formula  space group  case  theory  surface energy [J/m2]  expt.
Zr15Ag2Hg2Sn  P42/m  (310) surface plane  r2SCAN+rVV10  2.1  -
zirconia  R-3  (3-1-21) surface plane  r2SCAN  1.0  ZrO2 (amorphous): mean surface energy 0.7 J/m² (surface enthalpy, derived from calorimetric data)
NaMoSeS  P-1  (01-1) surface  r2SCAN+rVV10  0.6  -
ScNi4Si  P63/mmc  (21-30) surface plane, nonmagnetic calculation  r2SCAN  2.1  -
ScMgPt2  Fm-3m  (211) surface plane  r2SCAN  1.5  -
IrSiP  Pmn21  (101) surface plane  r2SCAN  1.6  -
Ca7Al4Ge6  Amm2  (001) surface, another cut  r2SCAN  0.6  -
Co2OsGe2As4  P21/c  (100) surface plane, nonmagnetic calculation  r2SCAN  1.2  -
indium(I) chloride  Cmcm  (101) surface plane  r2SCAN+rVV10  0.2  -
tantalum phosphide  I41md  (112) surface plane  r2SCAN  2.4  -
FeIr4  I4/m  (120) surface plane  r2SCAN  2.9  -
NiAs-type barium oxide  P63/mmc  (10-10) surface plane  r2SCAN  0.7  -